Crystal, Symmetry, System, Theory, Calculated bandgap [eV], experiment
ordered Mg₀.₅Zn₀.₅Sc(110) surface, "P4mm, No. 99", d_slab = 11.1 Å, HSE06, 0.00, -
Ga1 La2 N3, "C2/c, No. 15", -, HISS, 3.07, -
Mg1 Pb1 S2(112̄0) surface, "R3̄m, No. 166", d_slab = 9.7 Å, HSE06, 1.32, -
Ca2 Cd1 I6, "C2/m, No. 12", "ultrathin sheet, 3 layers thick", HSE06+D3, 3.66, -
Pd1 Zn3(100) surface, "I4/mmm, No. 139", d_slab = 7.4 Å, HSE06, 0.00, -
Br1 Cd1 F2 Tl1, "P4mm, No. 99", -, rev-vdW-DF2, 2.61, -
Nb2C, Pnnm, -, PBEsol+DMFT, 0.00, "NbC0.5 (alloy, orthorhombic): band gap 0 eV (a metal, no gap)"
Al2 Ga2 Mn3, "C2/m, No. 12", -, HISS, 0.00, -